Computed values

compound	space group	functional	Bi2Te3–Bi2Se3 mixing energy (R3m endmembers as reference) [meV atom⁻¹]
Bi2TeSe2	#8	DFT (LDA)	-4.259